Computed values

HSE06 hybrid DFT run on PtTi6Te2 [P-62m], neutral Vac_Ti defect (11-fold site), 27-atom cell, μ_i = μ_i(pure element) (remark: doubtful: it includes the strain energy of another functional's geometry) finished: E_f = 1.54 eV
PET-OMat-S (machine-learned potential) run on ordered Ge0.125Si0.875 [P1], neutral Ge_Si defect (site 5 of 14), in the silicon-rich limit, using a cell of 32 atoms finished: E_f = 0.01 eV
r2SCAN meta-GGA run on Al4NP3 [R3m] finished: incompressibility = 102 GPa
rev-vdW-DF2 run on BaYAgTe3 [Cmcm], Bi substituting for Te (3-fold site), 1 in 18 (remark: doubtful: it includes the strain energy of another functional's geometry) finished: substitution energy = 2.05 eV
BEEF-vdW run on Pd3Au7 [C2/m], neutral Au-on-Pd antisite (next to 10 Au and 2 Pd), 30-atom cell, Au-rich (remark: doubtful: it includes the strain energy of another functional's geometry) finished: E_f = 0.12 eV
r2SCAN meta-GGA run on Ga2In2Ca [I4/mmm], neutral In_Ga defect, 25-atom cell, μ_i = μ_i(pure element) finished: E_f = 0.26 eV
r2SCAN+D3(BJ) run on Zr3S4Se2 [P-3m1], P_Se defect, 1 of 14 replaced finished: substitution energy = 2.45 eV
r2SCAN+rVV10 run on Y2Ni3ZnGa4 [P-4m2] finished: electronic density of states near the Fermi level (within about 0.4 eV) = 0.592 states/eV per atom
DFT-LDA run on LuSb2O4Cl [P4/mmm], neutral Sb-on-Lu antisite, 32-atom cell, from the pure elements (remark: doubtful: it includes the strain energy of another functional's geometry) finished: E_f = 6.92 eV
HISS run on Sn3TiS4Te4 [C2/m], P_S defect, 1 of 12 replaced finished: electronic density of states near the Fermi level (within about 0.4 eV) = 0.168 states/eV per atom
DFT (PBEsol) run on NbWS2Te2, sheet finished: electronic density of states near the Fermi level (within about 0.4 eV) = 0.553 states/eV per atom
DFT-LDA run on AlIn3N3As [Pm], neutral Vac_In defect (site 3 of 3), 32-atom cell, μ_i = μ_i(pure element) (remark: doubtful: it includes the strain energy of another functional's geometry) finished: E_f = 1.97 eV
DD-r2SCANH run on mercury(II) cyanamide [P2_1/c] finished: theoretical largest eigenvalue gap in the neighborhood of the Fermi level = 3.876 eV, theoretical HOMO-LUMO energy gap ΔE_HL = 3.876 eV
PBEsol+SOC run on SnTiZr, (001)-oriented film, ~8 Å thick, indexed on the ordered crystal's axes, outermost Sn replaced by Pb finished: electronic density of states near the Fermi level (within about 0.2 eV) = 1.465 states/eV per atom
r2SCAN meta-GGA run on SnBi2Sb [C2/m] finished: V/N = 31.7 A^3/atom
HSE06 hybrid DFT run on ReZnF6 [R-3] finished: theoretical largest eigenvalue gap in the neighborhood of the Fermi level = 3.914 eV, theoretical HOMO-LUMO energy gap ΔE_HL = 3.914 eV, largest on-site spin moment = 1.827 μ_B
DFT (PBEsol) run on Pd2ZrSb [P6_3/mmc], Ga_Sb defect, 1 of 8 replaced finished: substitution energy = -0.31 eV
v2-sregTM run on Pd2YSi2, (100)-oriented film, thickness of about 8 Å, with substitution of the outermost Pd by Pt finished: vacuum work function = 4.36 eV
LDA (VWN) run on β1-AlCu3 [Fm-3m], Pd_Al defect, 1 of 8 replaced finished: electronic density of states near the Fermi level (within about 0.4 eV) = 0.272 states/eV per atom
DFT (PBEsol) run on Zn3Zr2 [P4/mbm] finished: lowest zone-center optical phonon frequency (negative if imaginary) = 59.12 cm⁻¹
DFT-LDA run on RuNiBaGe2(100) surface [I-4m2], film 6.1 angstroms in thickness finished: electronic density of states near the Fermi level (within about 0.2 eV) = 0.561 states/eV per atom
DFT (PBEsol) run on Ba8Sr3CaN4Bi4 [I4/mmm] finished: V/N = 30.8 A^3/atom
rev-vdW-DF2 run on Pd4Ge [Cmmm], (100) surface, 4.0 Å film finished: vacuum work function = 5.08 eV
HSE06 hybrid DFT run on CuAgF3(100) surface [Pnma], film 5.5 angstroms in thickness (remark: doubtful: the cells may differ in a second way, such as a distortion that only some of them made, so their differences needn't come from the stated change) finished: theoretical energy gap = 2.78 eV